Calculated properties

## Bi2UO6 in P-3m1, element: O, temperature: 1200, vacancies: 2
PET-OMat corrected by r²SCAN, by classical dynamics results
log10 O self-diffusivity (or upper limit) in MD simulations with a DFT-corrected force field at T = 1200 K and 2% O-site vacancy concentration: -5.33 cm²/s
log σ<sub>ion</sub> (or upper bound) for O at T = 1200 K and 2% O-site vacancy concentration: 0.59 log₁₀ of S/cm

## cubic perovskite lanthanum cobalt oxide, element: O, temperature: 1200, vacancies: 2
PET-MAD corrected by r²SCAN+U, by classical dynamics results
remark: an upper limit
log10 O self-diffusivity (or upper limit) in MD simulations with a DFT-corrected force field at T = 1200 K and 2% O-site vacancy concentration: -8.46 cm²/s
log σ<sub>ion</sub> (or upper bound) for O at T = 1200 K and 2% O-site vacancy concentration: -2.95 log₁₀ of S/cm

## Ac2MgO4 in Cmce, element: O, temperature: 1200, vacancies: 2
PET-MAD corrected by r²SCAN, by classical dynamics results
remark: an upper limit
log10 O self-diffusivity (or upper limit) in MD simulations with a DFT-corrected force field at T = 1200 K and 2% O-site vacancy concentration: -7.50 cm²/s
log σ<sub>ion</sub> (or upper bound) for O at T = 1200 K and 2% O-site vacancy concentration: -2.08 log₁₀ of S/cm

## Sm<sub>2</sub>Bi<sub>4</sub>O<sub>9</sub> in #3, element: O, temperature: 1200, vacancies: 2
PET-OMat corrected by r²SCAN, by classical dynamics results
log10 O self-diffusivity (or upper limit) in MD simulations with a DFT-corrected force field at T = 1200 K and 2% O-site vacancy concentration: -5.51 cm²/s
log σ<sub>ion</sub> (or upper bound) for O at T = 1200 K and 2% O-site vacancy concentration: -0.03 log₁₀ of S/cm
O diffusion activation energy E<sub>a</sub> (2% of O sites vacant, MD with a DFT-corrected MLIP): 0.58 eV